Computed values

| formula | space group | case | theory | remark | result |
|---|---|---|---|---|---|
| CaMg2S3 | Immm | - | HSE06 | - | lattice constant a 3.775 Å; cell length b 5.438 Å; lattice parameter c 11.36 Å; D_calc 2.633 g/cm3; average nearest-neighbor distance 2.611 Å; shortest interatomic distance d_min 2.567 Å |
| Cs₂I₃Br | Cm | - | PBEsol | - | mean atomic volume 52.1 Å^3/atom |
| Ga₃Al₂P₅ | C2 | (100) surface, 8.6 Å thick film | HISS | - | ionization potential 5.38 eV |
| BaPdP | I4₁md | - | OFR2 | doubtful: it includes the strain energy of another functional's geometry | enthalpy of formation -0.99 eV per atom |
| ZnCd₃Se₄ | Amm2 | - | r²SCAN | - | median energy of optical excitations 5.304 eV; mixing enthalpy with respect to P42/mnm ZnSe and P42/mnm CdSe 13.95 meV per atom |
| TiV₂N | P4/nmm | neutral antisite vanadium on the Ti sublattice, supercell size: 32 atoms | MS-B86bl | - | DOS within ~0.4 eV of EF 0.784 states/eV per atom |
| NbMoCr2C2 | P4mm | - | PET-OMat-S (machine-learned potential) | - | incompressibility 257 GPa |
| W2Fe3P | P63/mmc | (10-10) surface, 4.1 Å film | PBEsol | - | DOS within ~0.2 eV of EF 1.276 states/eV per atom; spin polarization near the Fermi level -21.21 %; largest local spin magnetic moment μ_spin 1.999 Bohr magnetons |
| Sn₃Si₂ | R3m | - | PBEsol | - | theoretical VBM–CBM gap 0.00 eV |
| GeGa₂O₄ | Ama2 | - | HSE06 | - | theoretical largest gap near EF 4.634 eV; theoretical E_LUMO − E_HOMO 4.634 eV |
| Ba5As2 | C2/c | (001) surface, 4.3 Å film | r²SCAN | - | average nearest-neighbor distance 3.133 Å; geometric slab thickness excluding atomic radii 3.828 Å; shortest interatomic distance d_min 3.099 Å |
| Sc₆GeS₅ | C2/m | - | HSE06 | - | DOS within ~0.4 eV of EF 0.356 states/eV per atom |
| BeAg₂SiS₄ | I-4 | B dopant on a Si site, 1 of 5 replaced | PET-OMAD-S (machine-learned potential) | - | substitutional energy 1.15 eV |
| SnSi₇C₈ | C2 | neutral antisite C on the Si sublattice (site 2 of 4), supercell size: 48 atoms | HSE06 | - | mean outward NN displacement Δr around the defect -0.225 Å; maximum host-atom displacement 0.233 Å |
| SbSe₂ | P-1 | - | HSE06+D3 | - | mean atomic volume 28.5 Å^3/atom |
| Mn₂AlGaGe₂ | Imma | - | PBEsol | - | DOS within ~0.4 eV of EF 0.545 states/eV per atom; spin polarization near the Fermi level -42.11 %; polycrystalline shear modulus in the Voigt-Reuss-Hill approximation 65.77 GPa; modulus of elasticity (Hill average) 170.1 GPa; highest zone-center phonon frequency of the computed cell 348.3 cm^-1; largest local spin magnetic moment μ_spin 1.704 Bohr magnetons |
| NbW₂S₅Te | Cm | As dopant on a S site (site 2 of 5), 20% As-doped | rVV10 | - | DOS within ~0.4 eV of EF 0.523 states/eV per atom |
| In₅Te₂Se₂S | R3m | (11-20) surface, 4.2 Å thick film | HSE06 | - | theoretical VBM–CBM gap 0.00 eV |
| Ba₄Sr₃Ca₂ | C2/m | (110) surface, 12.5 Å thick film | vdW-DF3-opt2 | - | workfunction 2.68 eV |
| Mo4Rh5Zn | P4/mmm | (101) surface, 5.4 Å film | r²SCAN | - | average nearest-neighbor distance 2.558 Å; geometric slab thickness excluding atomic radii 4.821 Å; shortest interatomic distance d_min 2.444 Å |
| Ca4N2ClI | R-3m | - | HSE06 | - | theoretical VBM–CBM gap 3.37 eV |
| LiBa₂AlS₄ | P2₁/m | Cl dopant on a S site (site 1 of 3), 1 of 16 replaced | r²SCAN+D3(BJ)-ATM | - | substitutional energy 1.01 eV |
| CoPt₅Ni₄ | P4/mmm | - | r²SCAN | - | DOS within ~0.4 eV of EF 1.012 states/eV per atom; spin polarization near the Fermi level -58.78 %; largest local spin magnetic moment μ_spin 2.138 Bohr magnetons |
| MgPt3 | Cmmm | Cd substituting for Mg, 1 in 8 | OFR2 | doubtful: it includes the strain energy of another functional's geometry | substitutional energy 1.26 eV |